DFT results

With r2SCAN meta-GGA, we obtain for CsLiTe (Pnma) (remark: without LO-TO splitting) a highest zone-center phonon frequency of 375 cm⁻¹.
With r2SCAN meta-GGA, we obtain for lanthanum yttrium oxide (LaYO3) (P3m1) (-2.25% biaxial strain in the (0001) plane) (remark: without LO-TO splitting) a highest zone-center phonon frequency of 492 cm⁻¹.
Calculations on Ga2Ca2S5 (P-3m1) with PET-OMAD-S+D3(BJ) (machine-learned potential) (remark: without LO-TO splitting) yield a highest zone-center phonon frequency of 463 cm⁻¹.
With DFT (PBEsol), we obtain for CsRbHCl (R3m) (+1.6% biaxial strain in the (0001) plane, other dimensions held) (remark: without LO-TO splitting) a highest zone-center phonon frequency of 525 cm⁻¹.